Calculated properties

trigonal Mg2CdO3 in P-3m1 by DFT (PBEsol) (remark: doubtful) -> c-axis phonon thermal conductivity κph at T = 300 K 7.253 W/m·K
trigonal Cd2MgSeTe2 in P3m1 by DFT (r2SCAN) (remark: doubtful) -> c-axis phonon thermal conductivity κph at T = 300 K 4.061 W/m·K
GeSi4C5 in R3m by DFT (PBEsol) (remark: doubtful) -> c-axis phonon thermal conductivity κph at T = 300 K 108.0 W/m·K
LaYO2Te in I4mm by DFT (r2SCAN) (remark: doubtful) -> c-axis phonon thermal conductivity κph at T = 300 K 3.051 W/m·K
trigonal ordered ZnS0.625Te0.375 in P3m1 by DFT (PBEsol) (remark: doubtful) -> c-axis phonon thermal conductivity κph at T = 300 K 5.117 W/m·K
hexagonal dipotassium disulfide in P-6m2 by DFT (PBEsol) (remark: doubtful: two programs disagree under PBEsol) -> c-axis phonon thermal conductivity κph at T = 300 K 0.819 W/m·K
trigonal ordered Ge0.25Si0.75 in P3m1 by DFT (r2SCAN) (remark: doubtful: two programs disagree under PBEsol) -> c-axis phonon thermal conductivity κph at T = 300 K 58.77 W/m·K; vs experiment: Ge0.25Si0.75 (alloy, amorphous): thermal conductivity = 0.76 W/(m K) (film, differential 3-omega)
Ga2AlBP4 in R3m by DFT (PBEsol) (remark: doubtful) -> c-axis phonon thermal conductivity κph at T = 300 K 15.13 W/m·K
rhombohedral ordered Sn0.4Ge0.6 in R-3m by DFT (PBEsol) (remark: doubtful) -> c-axis phonon thermal conductivity κph at T = 300 K 4.159 W/m·K
hexagonal ordered LiBaP0.5As0.5 in P-6m2 by DFT (PBEsol) (remark: doubtful: two programs disagree under PBEsol) -> c-axis phonon thermal conductivity κph at T = 300 K 1.817 W/m·K
trigonal cadmium dichloride in P-3m1 by rev-vdW-DF2 (remark: doubtful: two programs disagree under rev-vdW-DF2) -> c-axis phonon thermal conductivity κph at T = 300 K 0.722 W/m·K